Q: What does rev-vdW-DF2 give for Rh(C2H4)2_ads on rhodium (211) (remark: this method missed its lab check; a pose with a barely broken bond is lower; some starts fell apart, so it may be short-lived)?
A: The formation energy referenced to solid Rh and gas-phase CH4 and H2 is 2.31 eV.

Task: estimate the scalar-relativistic MP2 result for an isolated F⁰–Na⁰ atom pair (lowest electronic state found, relative to the separate atoms) (remark: not checked against measurements; less sure, as one determinant describes the pair poorly).
Answer: interatomic potential at 0.125 Å 5308.7 eV

Task: estimate the r2SCAN with semicore states result for an In atom (bonded to 6 O at 2.08 to 2.32 Å) in a-InGaZnO4 (cooling rate 3 K/ps) (defect-free, quenched sample 2) (remark: such values missed their lab check, which had only other elements; a learned potential made the glass).
Answer: ¹¹⁵In quadrupole coupling C_Q (eQV_zz/h) 187 MHz

Q: What does optB88-vdW//rev-vdW-DF2 give for Pt(cyclo[CCHCHCHCH])(CH3)3 adsorbed on Si-terminated PtSi(011) (axes b < a < c) (remark: the same calculation in rev-vdW-DF2 missed its lab check)?
A: The formation energy referenced to solid Pt and gas-phase CH4 and H2 is 7.41 eV.

Task: estimate the DFT (PBEsol) result for SrNi2P4 in No. 70 (r2SCAN structure, axes a < b < c).
Answer: ρ₀λ product along a (constant mean free path approximation) 27.1 ×10⁻¹⁶ Ω m², ρ₀λ product along b (constant mean free path approximation) 17.3 ×10⁻¹⁶ Ω m², resistivity–mean free path product for transport along c, constant-λ approximation 30.6 ×10⁻¹⁶ Ω m² and product of bulk resistivity and electron mean free path ρ_0λ (constant λ, conductivity averaged over directions) 23.6 ×10⁻¹⁶ Ω m²

Task: estimate the RPBE result for S-segregated Cu(111)/Ru(0001) coincidence interface (one solute atom per 0.72 nm², matched at 13:12 surface cells, rotated by 16.1°, Ru strained by -2.7% and -2.7%) (remark: the same calculation in r2SCAN missed its lab check; an idealized interface, with no sites tried inside the Ru; the conductor would break within itself first).
Answer: Δ(2γ_int) per solute atom in the Rice-Wang model, solute on the Cu fracture surface (negative = embrittling) -1.32 eV

Task: estimate the hybrid DFT (HSE06) result for B(i) in monoclinic hafnium(IV) oxide (net spin 0 μB at charge +3 and 1 μB at charge +2, in a metastable form at charge +3) (remark: one charge is never the lowest (negative U); the host also self-traps holes; such energies were too low in their lab check).
Answer: vertical luminescence energy for valence-band hole capture, initial defect charge +2 2.08 eV

Q: What does HISS give for Si(N) in alpha-gallium mononitride (net spin 1 μB at charge +2 and 2 μB at charge +1, in a metastable form at charge +2) (remark: one charge is never the lowest (negative U); the same atoms are lower as another defect)?
A: The total mass-weighted distortion ΔQ (+2/+1) is 1.83 amu^½ Å and the largest atom displacement on changing charge state, +2/+1 is 0.15 angstrom.

Task: estimate the hybrid DFT (HSE06) result for the (N(i) + O(i)) complex in diamond cubic elemental silicon in No. 227 (charge 0, spin 1/2, about Cs symmetry, nucleus: Si with 1 O at 1.64 Å, 1 N at 1.74 Å and 2 Si at 2.32 to 2.33 Å, 2.94 Å from the atom with the most spin) (remark: this charge is never the stable one; the isotropic part lacks core polarization).
Answer: eigenvalue of A(²⁹Si) closest to zero -28.7 MHz, middle principal silicon-29 HFC value by magnitude -29.0 MHz and largest-magnitude principal value of the ²⁹Si hyperfine tensor -35.0 MHz

Task: estimate the DFT (r2SCAN) result for an O atom (bonded to 2 In and 2 Zn; 3.85 Å from the defect) at interstitial H (charge -1; as a hydroxyl; nearest metals Zn at 2.5 Å, Zn at 2.5 Å, Zn at 2.6 Å, In at 2.7 Å and In at 2.7 Å) in amorphous In-Ga-Zn-O (In:Ga:Zn = 2:1:3) (remark: such values missed their lab check; a learned potential made the glass; metals trap two of the electrons, and in HSE06 such forms are almost never as stable as charge +1; includes a lasting rearrangement of the glass).
Answer: ¹⁷O QCC (C_Q) -2.36 MHz and asymmetry η_Q of the quadrupole coupling tensor 0.30

Q: What does DFT (PBEsol) give for polar orthorhombic (Pca21) ZrO2 with Gd on 3.12% of the cation sites and Nb on 3.12% of the cation sites (stress-free, one quasi-random Zr30GdNbO64 cell, single domain, axis 1 the long one and 3 along the polarization as counted from fluorite) (remark: not checked against measurements)?
A: The 33 component of the piezoelectric stress tensor e is -1.62 C m⁻², the 31 component of the piezoelectric stress tensor e is -1.73 C m⁻², the 32 component of the piezoelectric stress tensor e is -1.84 C m⁻², the 15 component of the piezoelectric stress tensor e is -0.27 C m⁻² and the 24 component of the piezoelectric stress tensor e is 0.81 C m⁻².

Q: What does r2SCAN+rVV10 give for wurtzite Al0.67Sc0.33N with Hf on 4.17% of the cation sites and C on 4.17% of the anion sites (stress-free, one quasi-random Al30Sc16Hf2C2N46 cell)?
A: The basal-plane static dielectric constant at fixed strain is 9.85 and the clamped static relative permittivity along the c axis is 14.96.

Q: What does transition-state theory on HSE06-D3(BJ)//r2SCAN+rVV10 give for aniline adsorbed on dried amorphous SiO2, with strained, exposed Si and 1.4 free OH per nm² (1.45 nm² cell) (remark: not checked against measurements; one patch of a glass that a learned potential made; the slab has a lower form)?
A: The activation energy of non-dissociative desorption at 250 °C (Arrhenius) is 1.71 eV, the log10 of the first-order rate constant for molecular desorption in s⁻¹ at 150 °C is -1.9, the log10 of the first-order rate constant for molecular desorption in s⁻¹ at 250 °C is 2.0, the log10 of the first-order rate constant for molecular desorption in s⁻¹ at 350 °C is 4.6 and the log10 of the first-order rate constant for molecular desorption in s⁻¹ at 450 °C is 6.5.

Q: What does r2SCAN+rVV10 give for substitutional yttrium at the Zr site in the 180° polarization domain wall lying on (100) in Pca2_1 ZrO2 (with the tetragonal pattern kept and the polar layers in register, charge -1, defect at (0, 0, 0) of the non-polar parent's cell, one defect per 51 Å² of wall, wall moving with oxygen staying in its cation tetrahedron) (remark: not checked against measurements; the fixed cell favours places midway through a step; depends on the cell's width; uncorrected for its images' field, which can attract the wall)?
A: The barrier to the wall stepping through the defect in the more favourable direction is 0.023 eV, the harder-direction activation barrier for a domain-wall step across the defect is 0.024 eV, the largest overall uphill energy for the domain wall to get past the defect, easier of the two directions is 0.232 eV and the overall energy barrier for the domain wall to pass the defect, harder direction is 0.237 eV.

Q: What does r2SCAN+rVV10 give for the reaction Ru(tmm)(CO)3 → Ru(tmm)(CO)2* + CO* (Ru(tmm)(CO)3 = tricarbonyl(trimethylenemethane)ruthenium) at a full inhibitor layer of 1,3-dimethylimidazol-2-ylidene (bound by IMe → C5H7N2* + ½ H2; 3.8 per nm²) on bare Ru(0001) surface (1.57 nm² cell) (remark: not checked against measurements; from a constrained structure, not a true saddle)?
A: The energy of the transition state with respect to the separated reactants is 3.55 eV, the transition-state energy relative to the adsorbed state is 4.09 eV and the increase in TS energy caused by the inhibitor, relative to the uninhibited surface, each at its best site is 7.49 eV.

Task: estimate the LAK on r2SCAN geometries result for an O atom (bonded to 3 In; 2.83 Å from the defect) at an O vacancy holding one H (charge +1; as H on metal; the missing O was bonded to 2 In, 1 Ga and 1 Zn; nearest metals Ga at 1.9 Å, In at 2.4 Å, In at 2.5 Å, Zn at 2.6 Å and In at 3.4 Å) in amorphous In-Ga-Zn-O (In:Ga:Zn = 3:1:1) (remark: such values missed their lab check; a learned potential made the glass).
Answer: ¹⁷O QCC (C_Q) 5.15 MHz

Q: What does RPBE ΔSCF on r2SCAN+rVV10 geometries give for a C atom (bonded to H and 2 C, and to 2 Mo of the surface; one of 4 alike) of intact adsorbed Ru(EtCp)2 on bare Mo(110) (coverage 0.89 per nm²) (remark: its lab check passed, but had no case like this; partly dissociated, with a bond stretched by over 18%)?
A: The BE(C 1s) relative to the Fermi edge with single-line experimental calibration is 284.33 eV.

Task: estimate the rev-vdW-DF2//r2SCAN+rVV10 result for the reaction BH3(g) → BH2* + H* (dissociative adsorption) at the two atoms of one dimer (bare Si and bare Si) on clean Si0.75Ge0.25(001)-(2×1) at the in-plane lattice constant of Si (−1.0% strain) (2.36 nm² cell) (remark: not checked against measurements; one random arrangement of the alloy).
Answer: energy of adsorption before reaction, with negative values for bound states -1.92 eV and ΔE_rxn from the separated reactants to the product -1.86 eV

Q: What does rev-vdW-DF2 give for the reaction TiI4* + SiI3* → TiI3* + SiI4* on Si-terminated TiSi(210) (axes b < c < a) (remark: this method puts whole depositions too far uphill; an adsorbate has partly split)?
A: The reaction energy with each species adsorbed separately is 0.08 eV.

Task: estimate the BEEF-vdW on rescaled rev-vdW-DF2 geometries result for the Nb_Al defect 2.2 Å beneath the Al/Ir-terminated (110) surface of IrAl (remark: the same calculation in rev-vdW-DF2 missed its lab check on pure metals).
Answer: substitutional formation energy E_form (Nb supplied by solid niobium, Al removed to solid aluminum) 1.01 eV and segregation energy E_seg with respect to the same type of site at a depth of 4.4 Å (negative if this site is favoured) -0.64 eV

Q: What does a collision-limit estimate on ωB97M(2)//PBE0-D3(BJ) give for the gas-phase reaction MoO2Cl2(SMe2) → MoO2Cl2 + Me2S (remark: not checked against measurements)?
A: The upper-limit estimate of log10(k_∞ / s⁻¹) at T = 200 °C is 11.9 and the upper-limit estimate of log10(k_∞ / s⁻¹) at T = 300 °C is 13.0.

Q: What does ωB97M-V//r2SCAN+rVV10 with a CCSD(T) cluster correction give for the reaction Cl* + H* → HCl(g) (recombinative desorption) at the two atoms of one dimer (Ge-Cl and Ge-H) on otherwise Cl-covered Si(001)-2×1 (2.36 nm² cell) (remark: r2SCAN+rVV10 missed its lab check on barriers)?
A: The activation energy E_a is 1.89 eV, the barrier for the back reaction of the adsorbed products is 0.25 eV and the overall barrier height, largest energy difference between any state and a later, higher one, counting desorption is 2.09 eV.

Q: What does transition-state theory on optB88-vdW//r2SCAN+rVV10 give for the reaction MoCl5 → MoCl4* + Cl* at a full inhibitor layer of trimethoxy(propyl)silane (bound by Si(nPr)(OMe)3 + H* → SiC5H13O2* + CH4O; 2.0 per nm²) on non-crystalline TiO2 with 4.1 surface OH groups per square nanometer (1.46 nm² cell, gas at 10 Pa) (remark: not checked against measurements; from a constrained structure, not a true saddle; one patch of a glass that a learned potential made; the true top may be higher; with estimated vibrations)?
A: The log10 of the forward rate constant from the adsorbed state (s⁻¹) at 400 °C is 11.4, the log10(k_rev/s⁻¹) at 400 °C is 8.2 and the log10 of the forward rate per site in s⁻¹ at 400 °C, ignoring the reverse reaction is 4.1.

Q: What does HISS give for O vacancy with added N near the amorphous SiO2/amorphous InGaZnO4 interface (6.4 Å into the amorphous InGaZnO4 from interface 1) (remark: one site in one model; a metastable level in HSE06; the glass itself may hold the carrier; includes a wider rearrangement of the stack; an unsure charge correction; the same calculation in HSE06 missed its lab check)?
A: The defect level (+4/+3) above E_V of a-InGaZnO4 is 2.94 eV and the defect level (+3/+2) above E_V of a-InGaZnO4 is 2.87 eV.

Q: What does RPBE//PBE0-D3(BJ) give for the gas-phase reaction Cu4Cl4 → 4 CuCl (remark: not checked against measurements)?
A: The heat of dissociation at 298 K is 643.9 kJ/mol.

Task: estimate the hybrid DFT (HSE06) result for an N dangling bond (backed by three Ga) near the interface of Al2O3 on GaN(0001) (1.1 Å into the GaN from interface 2, the N face, (000-1), of GaN against Al2O3, total charge +1, reaction: among the atoms of N-H + H on an anion, a step that breaks N-H, Al-O, Al-O, Al-O and O-H and forms N-H, Al-O, O-Al, Al-O and O-H) (remark: one path at one site in one model; not checked against measurements).
Answer: initial-state energy relative to an isolated neutral dangling bond, gas-phase H2 and a hole at the valence-band maximum of GaN -3.54 eV and relative energy of the final state (zero = isolated neutral dangling bond + H2 gas + hole at E_V of GaN) -3.79 eV

Task: estimate the PBE0-D3(BJ)//ωB97X-D3(BJ) result for the gas-phase DEA reaction OsS2 + e⁻ → OsS⁻ + S (remark: not checked against measurements).
Answer: thermochemical onset at 0 K 2.68 eV

Q: What does PBEsol + non-self-consistent spin-orbit coupling on rescaled r2SCAN geometries give for an unsupported (100) film with a thickness of 0.96 nm, made of Ir (iridium) in No. 225 (5 atomic layers, 300 K, current along [011]) (remark: not checked against measurements)?
A: The G_ball/W is 18.0 G₀/nm, the ballistic conductance per unit cross-sectional area is 1.45 ×10¹⁵ S/m², the bulk-normalized ballistic conductance per area is 0.749 and the fraction of bulk conductivity at the same constant scattering time is 0.587.

Task: estimate the HSE06-D3//r2SCAN+rVV10 result for HfCp2Cl2 adsorbed on bare Cu2O(111) (coverage 0.81 per nm², intact) (remark: not checked against measurements; partly dissociated, with a bond stretched by over 18%).
Answer: E_ads (negative for stable adsorption) -3.35 eV

Q: What does DFT (r2SCAN) give for Hf0.5Zr0.5O2:Sn (non-polar orthorhombic, Pbcn) with Sn at 6.25% of cation sites and 1.56% uncompensated vacancies on the O sites (stress-free, one quasi-random Hf15Zr15Sn2O63 cell) (remark: not checked against measurements)?
A: The total energy relative to the ferroelectric orthorhombic phase (Pca21) is 35.9 meV per formula unit.

Task: estimate the DD-r2SCAN result for Cu(i) in sapphire (aluminum(III) oxide) (in its lowest form at each charge) (remark: the supercell may bias an open shell's anisotropy; not checked against measurements).
Answer: change in formation energy per unit tensile biaxial strain in the (001) plane for charge state +3 with the Fermi level at the valence band maximum 77 meV/% and formation energy change per unit tensile strain under [100] uniaxial stress, q = +3, E_F at the valence band maximum 27 meV/%

Task: estimate the transition-state theory on ωB97M-V//r2SCAN+rVV10 result for the reaction N-H* + SiH3Me → N-SiH2Me* + H2 (SiH3Me = methylsilane) on a-Si3N4 surface bearing 4.3 NH2 groups and 4.3 NH groups per nm² (1.16 nm² cell, gas at 10 Pa) (remark: r2SCAN+rVV10 missed its lab check on sticking probabilities; its edge-sharing tetrahedra may be unusually reactive; one patch of a glass that a learned potential made; the slab has a lower form).
Answer: log10 of the site-normalised net rate (s⁻¹) at 150 °C, parallel reactions not considered -14.6, log10 of the site-normalised net rate (s⁻¹) at 250 °C, parallel reactions not considered -11.9, log10 of the site-normalised net rate (s⁻¹) at 350 °C, parallel reactions not considered -10.2 and log10 of the site-normalised net rate (s⁻¹) at 450 °C, parallel reactions not considered -8.8